When Co/Si-terminated CoSi2(110) with one Si atom 3.8 Å below the surface replaced by Nb is calculated with rev-vdW-DF2, the z(Nb) − z(top atoms of clean surface) is -3.70 Å, the displacement Δr of Nb from its nominal lattice site is 0.10 Å, the Nb–Co nearest-neighbour distance is 2.37 Å, the Nb–Si nearest-neighbour distance is 2.71 Å, the Bader charge on Nb is 1.13 e and the maximum relaxation distance of any host atom is 0.17 Å.